Calculated properties

* hexagonal Ge3C (space group P-6m2), (11-20)-oriented surface, 9.0 Å thin film: DFT (PBEsol) (remark: doubtful) vacuum work function 4.41 eV
* CdSe (space group Fm-3m), (001) surface, 17.2 Å film: DFT (PBE) vacuum work function 5.10 eV
* monoclinic SnGe (space group C2/m), (100)-oriented surface, 16.1 Å thin film: r²SCAN+rVV10 vacuum work function 4.47 eV
* rutile WO2, (110)-oriented surface, 10.5 Å thin film: DFT (PBE) vacuum work function 4.98 eV [experiment: WO2 (P21/c): work function 4.95 eV]
* CoCu2 (space group I4/mmm), (001) surface, 11.0 Å film: DFT (PBE) vacuum work function 4.47 eV
* Au, (111) film, about 9 Å thick, with In for the outermost Au: revPBE vacuum work function 3.98 eV
* cubic Al3Ag (space group Pm-3m), (111)-oriented surface, 14.1 Å thin film: RPBE+D3 vacuum work function 3.98 eV
* trigonal Te, (0001)-oriented surface, 8.0 Å thin film: DFT (LDA) vacuum work function 5.14 eV [experiment: Te (P3121): work function 4.72 eV]
* monoclinic Ti4CN3 (space group C2/m), (010)-oriented surface, 6.0 Å thin film: DFT (PBEsol) vacuum work function 3.63 eV
* orthorhombic HfTiSi4 (space group Amm2), (010)-oriented surface, 3.6 Å thin film: DFT (r2SCAN) vacuum work function 4.47 eV
* PdAs2, thin (001)-oriented layer, approximately 9 Å thick, with Sb on the outermost As sites: DFT (PBEsol) vacuum work function 4.66 eV
* orthorhombic TiSi (space group Cmmm), (010)-oriented surface, 4.1 Å thin film: DFT (LDA) vacuum work function 3.90 eV
* MnP (space group Pnma), (100) surface, 7.7 Å film: WC vacuum work function 4.86 eV
* orthorhombic PtSi, (010)-oriented surface, 9.0 Å thin film: DFT (PBEsol) vacuum work function 5.05 eV [experiment: PtSi (Pnma): work function 4.97 eV]
* Nb2MnSi6 (space group C222), (001) surface, 19.6 Å film: DFT (PBE) vacuum work function 3.83 eV
* L12 Ag3Mg (space group Pm-3m), (111)-oriented surface, 7.2 Å thin film: DFT (PBE) (remark: doubtful: the k-mesh, or the interpolation on it, may be too coarse) vacuum work function 4.22 eV
* Al (space group Fm-3m), (001) surface, 8.1 Å film: DFT (r2SCAN) vacuum work function 4.46 eV [experiment: work function 4.41 eV (fcc, (001) face)]
* CoSi, (001) film, about 9 Å thick: DFT (PBEsol) vacuum work function 4.62 eV
* orthorhombic NiSi (space group Pmmn), (001)-oriented surface, 18.7 Å thin film: DFT (LDA) vacuum work function 4.76 eV [experiment: NiSi (Pnma): work function 4.7 eV]
* BiTaSe4 (space group P2/m), sheet, 1 layer: PBE+D3(BJ) vacuum work function 5.42 eV
* NiAs-type ZrTe (space group P63/mmc), (11-20)-oriented surface, 7.5 Å thin film: DFT (PBE) vacuum work function 3.81 eV
* monoclinic Ga2PAs (space group C2/m), (110)-oriented surface, 7.6 Å thin film: PBEsol+D3(BJ) vacuum work function 5.08 eV
* orthorhombic HfTa2C3 (space group Immm), (010)-oriented surface, 4.5 Å thin film: DFT (PBEsol) vacuum work function 3.25 eV
* tetragonal TiWRh2 (space group P4/mmm), (110)-oriented surface, 7.9 Å thin film: DFT (PBE) vacuum work function 4.21 eV